Calculations on Na3Nb2BiO9 (P-3m1) with LAK yield a CBM effective mass of 0.34 m₀. Calculations on Si3Ge3N8 (Cc) with LDA yield a CBM effective mass of 0.45 m₀. With MS0, we obtain for ScInCl4Br2 (C2) a CBM effective mass of 1.21 m₀. Calculations on SrCa2P2 (P-3m1) with AM05 yield a CBM effective mass of 0.67 m₀.